Ag8Al (I4/mmm) by PBEsol (remark: doubtful) → density of states within about 0.2 eV of the Fermi level 0.305 states/eV per atom
La3Mg4Lu (P4/mmm), +1.5% biaxial strain in the (001) plane by PBEsol → density of states within about 0.2 eV of the Fermi level 1.012 states/eV per atom, energy relative to the unstrained cell 1.697 meV/atom, mean in-plane stress, positive in tension 0.580 GPa
GaO2SbSe (P4mm), +1.5% (001) biaxial strain by r2SCAN0 → calculated smallest direct gap 3.409 eV, median energy of the optical transitions 6.586 eV
CuNiSr2 (P63/mmc) by r2SCAN+rVV10 → energy of formation -0.02 eV/atom
BaMoSe3 (P63/mmc) by r2SCAN → density of states within about 0.2 eV of the Fermi level 0.390 states/eV per atom, spin polarisation near the Fermi level 67.17 %, largest spin moment on one atom 1.404 μB
Al6CuRh5 (Cmmm) by HSE12 → volume 13.1 Å³/atom
CoNi3Al4 (Pmmm), +1% biaxial strain in the (100) plane by r2SCAN → density of states within about 0.2 eV of the Fermi level 0.439 states/eV per atom, energy relative to the unstrained cell 1.445 meV/atom, mean in-plane stress, positive in tension 2.472 GPa
O2PbV (R-3m) by HISS → density of states within about 0.2 eV of the Fermi level 0.080 states/eV per atom, spin polarisation near the Fermi level 3.13 %, largest spin moment on one atom 1.714 μB
gold trichloride (P21/c), applied [001]–[010] shear of +4.5% by LDA (VWN) → calculated band gap 1.07 eV
iron platinum (Pm-3m) by PBEsol (remark: not the ground state) → density of states within about 0.2 eV of the Fermi level 1.404 states/eV per atom, mean Fermi velocity 3.162 10⁵ m/s, spin polarisation near the Fermi level -80.91 %, largest spin moment on one atom 2.942 μB; vs measured: FePt (chemically ordered): ordered moment 2.8 μB (for Fe, neutron diffraction)
CaP2SrZn (Cmc21) by PET-OMat-S+D3(BJ) (machine-learned potential) → bulk modulus 54 GPa
CdHfO3 (R-3) by HLE17 → calculated smallest direct gap 4.254 eV
Ta4CrW3N4 (I4mm), +1.5% biaxial strain in the (001) plane by LDA → density of states within about 0.4 eV of the Fermi level 0.317 states/eV per atom
MnPt2Co (I4/mmm) by SevenNet-l3i5 (machine-learned potential) (remark: not the ground state) → lowest optical phonon at the zone centre (negative if imaginary) 74.04 cm⁻¹
Cd2Hg2S3Se3Zn2 (P1), P1-type order, 56% pairs of dissimilar atoms by PBEsol → energy of formation -0.48 eV/atom
Hg3Ir2Sc3 (P-62m) by vdW-DF-cx → energy of formation -0.64 eV/atom